formula	symmetry	system	method	remark	result
rutile TiO2 supercell (8 formula units) with 1 Hf substituting for Ti	-	(101) film clamped to the lattice of SnO2, space group P1, the ideal rutile cell's axes	r2SCAN+rVV10	not checked against measurements; for one orientation of the dopants; the cell is polar, so this may be a frozen ferroelectric's response; undoped rutile TiO2 comes out much too soft; includes local shifts around the defects	P_ionic from formal oxidation states 6.8 μC/cm2
alpha-quartz SiO2	-	complex of an interstitial Cu atom and Al at the Si position, charge +1, spin 1/2, about C1 symmetry, nucleus: Si with 4 O at 1.59 to 1.64 Å, 2.8 Å from the atom with the most spin	r2SCAN on HSE06 geometries	-	N↑ − N↓ in the atom's Voronoi cell 0.001 electrons
H loss from cyclo[CH2CH2CHCHCH2CHCHCH]* to the surface, giving cyclo[CCH2CH2CHCHCH2CHCH]* + H*, on Rh(211)	-	-	RPBE//rev-vdW-DF2	-	energy barrier for the surface reaction from the adsorbed initial state 0.47 eV
alpha-Al2O3	R-3c	F on O's site next to a vacancy of Al, charge 0, spin 1, about C1 symmetry, nucleus: Al with 6 O at 1.82 to 1.98 Å, 1.93 Å from the atom with the most spin	DD-PBE0 on HSE06 geometries	the isotropic part lacks core polarization	isotropic ²⁷Al HFCC -12.6 MHz; axial hyperfine coupling constant b of ²⁷Al with A∥ = a + 2b 0.69 MHz
reaction Al(CH3CH(CH2)CH3)3(g) + RuO4(g) → RuAl(s) + 3/2 CH3CH(CH3)CH3(g) + 3/2 CH3C(CH2)CH3(g) + 2 O2(g)	-	-	rev-vdW-DF2	this method missed its lab check, putting depositions too far uphill	electronic reaction energy ΔEr 2.01 eV; thermodynamic driving force as ΔG of reaction at 200 °C, each gas at 1 bar -0.26 eV; thermodynamic driving force as ΔG of reaction at 300 °C, each gas at 1 bar -0.71 eV; thermodynamic driving force as ΔG of reaction at 400 °C, each gas at 1 bar -1.15 eV
anatase TiO2 with 1 Pb for Ti and 1 O vacancy in 16 formula units	-	lowest arrangement found, stress-free, space group Pm, the ideal anatase cell's axes a ≤ b	DFT-PBEsol	not checked against measurements; the cell is polar, so this may be a frozen ferroelectric's response; includes local shifts around the defects	P_ionic from formal oxidation states 10.8 μC/cm2
hydrogenated amorphous silicon carbonitride (SiCN:H) with 21% H (modelled as Si46N32C26H28)	-	one CO molecule, at one cell's lowest site, centred 2.65 Å from the nearest atom of the undisturbed glass, closest contact C to H 2.53 Å	rev-vdW-DF2 on r2SCAN+rVV10 geometries	not checked against measurements; the glass is a bond-switching model; for the intact gas, which may also react with the glass	solution energy E_sol (gas-phase reference, negative = bound) -0.31 eV
P42/nmc-phase ZrO2 whose cation sites are 3.12% Mg and whose O sites are 1.56% vacant, the vacancies compensating the dopant	-	stress-free, one quasi-random Zr31MgO63 cell	r2SCAN+rVV10	this method missed its lab check	ΔE relative to the polar Pca2_1 phase 15.5 meV per formula unit
YPdSn	Pnma	r2SCAN structure, axes b < a < c	HSE06 + Boltzmann transport with a constant mean free path	not checked against measurements	transverse ordinary magnetoresistance Δρ/ρ0 (three-axis mean, B × mean free path = 100 T·nm) 2.4 %; transverse ordinary magnetoresistance Δρ/ρ0 (three-axis mean, B × mean free path = 1000 T·nm) 46 %; longitudinal Lorentz-force magnetoresistance Δρ/ρ0 (three-axis mean, B × mean free path = 100 T nm) 1.4 %; longitudinal Lorentz-force magnetoresistance Δρ/ρ0 (three-axis mean, B × mean free path = 1000 T nm) 25 %
amorphous InGaZnO4	-	O atom (bonded to 2 Ga and 1 Zn; 2.86 Å from the defect) at an O vacancy holding one H (charge +1; as H on metal; the missing O was bonded to 1 In, 1 Ga and 1 Zn; nearest metals Ga at 1.8 Å, Zn at 2.1 Å, In at 2.4 Å, Zn at 3.0 Å and Ga at 3.5 Å)	LAK on r2SCAN geometries	such values missed their lab check; a learned potential made the glass; includes a lasting rearrangement of the glass	NQCC C_Q for ¹⁷O 4.37 MHz
aqueous half-reaction [MoOF2(OH)2]⁻ + H2O + e⁻ ⇌ [MoF2(OH)4]²⁻	-	-	ωB97M-V/C-PCM//B3LYP-D4 with no outer waters and a literature proton hydration energy	the same calculation in ωB97M-V/SMD missed its lab check	standard reduction potential E° versus the standard hydrogen electrode -1.25 V
aqueous germanium–hydrogen bond oxidation in the Ge(SiH3)(OH)2–H cluster model of SiGe with H2O2 as the oxidant	-	3 further explicit waters, etchant at 1 mol/L, one-step oxidation	r2SCAN-D4/SMD//B3LYP-D4	this method missed its lab check; B3LYP-D4 and ωB97M-V disagree, so the saddle may be misplaced; ωB97M-V's barriers for Ge and SiGe are far above those from measured etch rates	Gibbs free energy barrier at 25 °C (largest rise from the reactants or any preceding minimum) 79.3 kJ/mol; log10 k (Eyring, per bond, k in s⁻¹, 25 °C, 1 M etchant) -1.1
Re(0001) with 8.6 F per nm² on its terrace	-	etch step *ReO3 + *F → ReO3F(g) (the Re is an adatom, and takes F from the terrace), 1.05 nm² cell	r2SCAN+rVV10	other bonds change too	Re-F separation at the saddle point (bond formed in the reaction) 2.41 Å; Re-F distance at the transition state, a bond that the reaction breaks, shorter of two 2.72 Å; Re-F interatomic distance at the saddle point, longer of two bonds the reaction breaks 2.83 Å; ν_imag of the transition state (lower bound) 204 cm⁻¹
GaMe3 adsorbed on amorphous HfO2 with 6.7 F per nm²	-	coverage 0.84 per nm², intact	r2SCAN+rVV10	one small patch, and a learned potential made the glass; the surface is metastable, as it has a lower form	shortest adsorbate–surface C–Hf distance 2.73 Å; shortest adsorbate–surface Ga–O distance 2.12 Å; largest change in Ga–C bond distance upon adsorption 0.079 Å
AlN	-	P at the Al position, charge -2	DFT-r2SCAN	-	mean Bader charge on 2 Al atoms at 3.2 Å from the defect centre 2.40 e; mean Bader charge on 3 N atoms at 3.2 Å from the defect centre -2.40 e; mean Bader charge on 3 Al atoms at 3.6 Å from the defect centre 2.40 e; Bader atomic charge at a single Al site (distance to defect centre: 4.6 Å) 2.42 e; mean Bader charge on 2 N atoms at 4.7 Å from the defect centre -2.40 e; Bader atomic charge at a single N site (distance to defect centre: 5.0 Å) -2.40 e
BBr3 + Al(CH3)3 → BBr2CH3 + Al(CH3)2Br TS (ligand exchange, gas phase)	-	singlet path	ωB97X-D3(BJ)	-	length of the B-Br bond being cleaved 1.96 Å; Mayer bond order of the breaking B–Br bond 1.09; length of the Al-C bond being cleaved 2.00 Å; Mayer bond order of the breaking Al–C bond 0.89; incipient B–C bond distance 2.55 Å; Mayer bond order of the forming B-C bond 0.22